{"formula": "cleavage of the SnF3(NH3)–F bond in gas-phase SnF4(NH3)", "xc": "ωB97M-V//ωB97X-D3(BJ)", "remark": "not checked against measurements", "bond dissociation energy at 0 K [eV]": 4.75}
{"formula": "clean Si(001)-(2×1) surface", "case": "reaction SiCl2(g) → SiCl2* (addition to dangling bonds; the Si atom bridges the two sites) at neighbouring atoms of two dimers in one row (bare Ge and bare Ge), 2.36 nm² cell", "xc": "rev-vdW-DF2//r2SCAN+rVV10", "remark": "not checked against measurements; a state with two lone dangling bonds may have a lower, spin-polarized form", "reaction energy (from the separated reactants to the product) [eV]": -1.74}
{"formula": "gas-phase reaction PMe3 + HF → PMe2F + CH4", "xc": "ωB97M(2)//PBE0-D3(BJ)", "reaction enthalpy at 298 K [kJ/mol]": -65.0}
{"formula": "cassiterite (SnO2)", "case": "gold in an interstitial position (Au_i)", "xc": "DFT-r2SCAN", "remark": "the spin is unsure; a lower state may be missing", "unpaired electrons (charge +4)": 1, "unpaired electrons (charge +3)": 0.0, "unpaired electrons (charge +2)": 1, "unpaired electrons (charge +1)": 0.0, "local moment on the Au atom (charge +4, in its PAW sphere) [μB]": 0.33, "local moment on the Au atom (charge +2, in its PAW sphere) [μB]": 0.41}
{"formula": "clean TiSi2(001) with the C54 structure", "case": "dichlorobis(cyclopentadienyl)hafnium adsorbed, 1.57 nm² cell, gas at 10 Pa", "xc": "transition-state theory on optB88-vdW//r2SCAN+rVV10", "remark": "not checked against measurements; the adsorbed molecule has a nearly broken bond; the slab has a lower form", "log10 of the equilibrium fractional coverage by the intact molecule, ignoring reactions (250 °C)": 0.0}
{"formula": "non-crystalline In–Ga–Zn oxide with [In]:[Ga]:[Zn] = 1:1:4", "case": "Zn atom (bonded to 4 O; 2.42 Å from the defect) at interstitial H (charge +1; as a hydroxyl; nearest metals Zn at 2.3 Å, Zn at 2.4 Å, Zn at 2.5 Å, Zn at 2.6 Å and In at 2.7 Å)", "xc": "HSE06 on r2SCAN geometries", "remark": "such values missed their lab check; a learned potential made the glass", "quadrupole coupling C_Q of ⁶⁷Zn [MHz]": 11.9}
{"formula": "Ca and V co-doped wurtzite AlN (4.17% and 2.08% of cation sites, respectively)", "case": "stress-free, one quasi-random Al45Ca2VN48 cell, uniform polarization reversal through the layered hexagonal structure", "xc": "DFT (LDA)", "remark": "not checked against measurements", "switching barrier [meV per formula unit]": 169.8, "energy of the reversed state relative to the start, with the dopants left in place [meV per formula unit]": 0.8, "spontaneous polarization (half the charge switched along c) [μC/cm²]": 132.8}
{"formula": "zinc-blende InAs", "sg": "F-43m, cubic", "xc": "DFT-r2SCAN", "remark": "the host's gap nearly or wholly closes in this functional", "on-site force constant of In (in any direction) [eV/Å²]": 8.2}
{"formula": "amorphous InGaZnO4 with a low mass density of 5.53 g cm⁻³", "case": "O atom (bonded to 1 In and 2 Ga; 2.80 Å from the defect) at interstitial H (charge +1; as a hydroxyl; nearest metals In at 2.6 Å, In at 2.6 Å, In at 2.7 Å, Ga at 2.8 Å and Ga at 2.8 Å)", "xc": "DFT-r2SCAN", "remark": "such values missed their lab check; a learned potential made the glass; includes a lasting rearrangement of the glass", "quadrupole coupling C_Q of ¹⁷O [MHz]": 6.14, "field-gradient asymmetry η": 0.12}
{"formula": "Mo(N(CH3)2)4 adsorbed on Mo(321)", "xc": "RPBE//rev-vdW-DF2", "remark": "the same calculation in rev-vdW-DF2 missed its lab check; some starts fell apart, so it may be short-lived", "adsorption energy (negative if bound) [eV]": -0.95, "formation energy (against Mo(s), CH4(g), NH3(g) and H2(g)) [eV]": 9.99}
{"formula": "clean TiN(100)", "case": "reaction MoCl5 → MoCl4* + Cl* at a full inhibitor layer of CF3COOH (bound by CF3COOH → C2O2F3* + ½ H2; 5.6 per nm²), 1.78 nm² cell, gas at 10 Pa", "xc": "transition-state theory on r2SCAN+rVV10", "remark": "not checked against measurements; from a constrained structure, not a true saddle; the final products' energy is unknown; with estimated vibrations", "log10 of the net rate per site in s⁻¹, ignoring competing reactions (250 °C)": -21.9, "log10 of the net rate per site in s⁻¹, ignoring competing reactions (400 °C)": -17.6, "log10 of the net rate per site in s⁻¹, ignoring competing reactions (550 °C)": -14.7}
{"formula": "Si(100)-p(2×2) + 6.8 H/nm², adsorbed on the bare buckled-dimer surface", "case": "1.18 nm² cell", "xc": "HSE06//r2SCAN+rVV10", "remark": "r2SCAN+rVV10 missed its lab check on level shifts", "highest occupied level of the slab (relative to vacuum) [eV]": -5.46, "lowest unoccupied level of the slab (relative to vacuum) [eV]": -3.59}
{"formula": "reaction SiO* → O* + Si* on Si-terminated hexagonal MoSi2(10-11)", "xc": "harmonic transition-state theory on optB88-vdW//rev-vdW-DF2", "remark": "the same calculation in rev-vdW-DF2 missed its lab check on barriers", "log10 of the forward rate constant in s⁻¹ (200 °C)": 7.8, "log10 of the forward rate constant in s⁻¹ (300 °C)": 8.7, "log10 of the forward rate constant in s⁻¹ (400 °C)": 9.3, "log10 of the backward rate constant in s⁻¹ (300 °C, per site at unit coverages)": 7.5, "log10 of the reaction probability per collision from the gas (300 °C)": 0.0}
{"formula": "β-Si3N4", "case": "substitutional carbon on the nitrogen site (C_N), on the 2c site with 3 Si neighbours at a mean 1.73 Å, with the pure elements as reservoirs", "xc": "DFT-HSE06", "remark": "not checked against measurements", "formation energy with Fermi level in mid gap [eV]": 3.18, "most stable charge with Fermi level in mid gap [e]": -1, "formation energy with Fermi level at valence band top (charge +1) [eV]": 2.48, "formation energy with Fermi level at valence band top (charge 0) [eV]": 3.61, "formation energy with Fermi level at valence band top (charge -1) [eV]": 6.07}
{"formula": "P42/mnm SnO2 with [Cl_O] = 1.7×10²¹ cm⁻³ (3.12% of O sites)", "case": "periodic array of neutral dopants, at the undoped r2SCAN lattice, site symmetry mm2, no spin-orbit coupling", "xc": "HSE06 on r2SCAN geometries", "remark": "this method missed its lab check; another form is close in energy, and other methods may prefer it", "rise of the absorption edge (undoped host with as many electrons in rigid bands) [eV]": 1.856, "optical effective mass (undoped host with as many electrons in rigid bands) [m_e]": 0.430, "unscreened plasma energy (undoped host with as many electrons in rigid bands) [eV]": 2.35}
{"formula": "amorphous Ga2O3", "case": "O atom (bonded to 3 Ga; 2.17 Å from the defect) at an O vacancy holding one H (charge +1; as H on metal; the missing O was bonded to 4 Ga; nearest metals Ga at 1.8 Å, Ga at 2.1 Å, Ga at 2.2 Å, Ga at 2.3 Å and Ga at 3.4 Å)", "xc": "DFT-r2SCAN", "remark": "not checked against measurements; a learned potential made the glass; without the cell's charged background, about 0.2 eV higher per unit of positive charge; with the core hole its sign may differ", "initial-state O 1s binding-energy shift (relative to its element's mean in the defect-free film) [eV]": -0.02, "initial-state O 1s binding-energy shift (relative to the same atom without the defect) [eV]": 0.73}
{"formula": "one Sc atom on a free-standing pristine ZrS2 monolayer with the octahedral 1T structure", "case": "where it lands", "xc": "r2SCAN+rVV10", "remark": "this method missed its lab check", "distance from the sheet's mid-plane [Å]": 2.56}
{"formula": "Pd(100) slab with a single F-for-Pd substitution at 1.9 Å depth", "xc": "BEEF-vdW on rescaled rev-vdW-DF2 geometries", "remark": "the same calculation in rev-vdW-DF2 missed its lab check on pure metals; metastable, as the impurity lies over 1 eV lower away from the site", "substitution energy (F taken from gaseous HF minus ½ H2, Pd returned to solid Pd) [eV]": 2.53, "segregation energy (from the like site 3.9 Å deep, negative if this site is favored) [eV]": 0.07}
{"formula": "aqueous [VF4(H2O)2]²⁻", "case": "distorted octahedral, quartet", "xc": "ωB97M-V/SMD//B3LYP-D4 with no outer waters", "lowest Wiberg bond order from V to F": 0.26, "highest Wiberg bond order from V to F": 0.33, "Wiberg bond order from V to water": 0.17}
{"formula": "4H-SiC", "case": "interstitial silicon (Si_i), 4H polytype, charge 0, Cs symmetry", "xc": "PBEsol at r2SCAN's lattice", "remark": "further local modes may be missing", "bond length Si-C (the shortest at the defect) [Å]": 1.778}
{"formula": "5-layer stack of BN in Ab Ca Ac Ca Ac stacking", "case": "sites lettered from the bottom, anions in capitals", "xc": "r2SCAN+rVV10", "remark": "not checked against measurements", "mean electrostatic potential at layer 5's atoms minus layer 4's (from the bottom) [mV]": -26.4, "electron transfer upward from layer 4 to layer 5 [×10¹² cm⁻²]": 0.17}
{"formula": "polar orthorhombic (Pca21) ZrO2 with La on 6.25% of the cation sites and Nb on 6.25% of the cation sites", "case": "(001) film at -2% biaxial strain, one quasi-random Zr28La2Nb2O64 cell, single domain, axis 1 the long one and 3 along the polarization as counted from fluorite", "xc": "DFT-r2SCAN", "remark": "not checked against measurements", "elastic constant C11 [GPa]": 396, "elastic constant C22 [GPa]": 384, "elastic constant C33 [GPa]": 388, "elastic constant C23 [GPa]": 147, "elastic constant C13 [GPa]": 130, "elastic constant C12 [GPa]": 176}
{"formula": "Al–Sc co-doped polar o-phase Hf0.5Zr0.5O2 (Pca2_1) with Al on 6.25% and Sc on 6.25% of cation sites, compensated by vacancies on 3.12% of O sites", "case": "stress-free, one quasi-random Hf14Zr14Al2Sc2O62 cell, uniform polarization reversal with oxygen crossing the cation planes, through Pbcm", "xc": "HSE06 on r2SCAN+rVV10 geometries", "remark": "not checked against measurements; a more distorted form of the stress-free polar phase is lower", "switching barrier [meV per formula unit]": 160.0}
{"formula": "rock-salt MgO", "case": "arsenic in an interstitial position (As_i)", "xc": "DFT-r2SCAN", "remark": "the guest may have taken a host atom's site; this charge state isn't settled", "distance from the As atom to its nearest neighbour, O (charge +5) [Å]": 1.77, "distance from the As atom to its nearest neighbour, Mg (charge -3) [Å]": 2.30}